DFT results

amorphous SiO$_{2}$ surface with an OH density of 4.1 nm⁻², reaction O-H* + Ru(acac)2(CO)2 → O-Ru(acac)(CO)2* + Hacac (Ru(acac)2(CO)2 = bis(acetylacetonato)dicarbonylruthenium), 1.45 nm² cell, gas at 10 Pa
functional: transition-state theory on optB88-vdW//r2SCAN+rVV10
remark: r2SCAN+rVV10 missed its lab check on sticking probabilities; an approximate top, which may be no true saddle; crowded by its periodic images; one patch of a glass that a learned potential made; the saddle may be that of another motion; the slab has a lower form
k$_{B}$ T² d ln k/dT for the reaction from the adsorbed state at 250 °C: 0.98 eV
log10 of the rate constant from the adsorbed state in s⁻¹ at 250 °C: 3.1
decadic logarithm of the reverse reaction rate constant, k in s⁻¹, at 250 °C: 6.8
log10(r$_{fwd}$ / s⁻¹) per site at 250 °C, reverse reaction neglected: 0.8

beta-Si$_{3}$N$_{4}$ (0001) with 6.0 OH and 6.0 NH groups per nm², reaction O-H* + Ru(EtCp)(NC4H4) → O-Ru(EtCp)* + pyrrole (Ru(EtCp)(NC4H4) = (ethylcyclopentadienyl)(pyrrolyl)ruthenium), 1.50 nm² cell, gas at 10 Pa
functional: transition-state theory on ωB97M-V//r2SCAN+rVV10
remark: r2SCAN+rVV10 missed its lab check on sticking probabilities; the slab has a lower form
k$_{B}$ T² d ln k/dT for the reaction from the adsorbed state at 250 °C: 1.33 eV
log10 of the rate constant from the adsorbed state in s⁻¹ at 250 °C: 0.4
decadic logarithm of the reverse reaction rate constant, k in s⁻¹, at 250 °C: 9.1
log10 of the probability of reaction per gas-surface collision at 250 °C: -10.0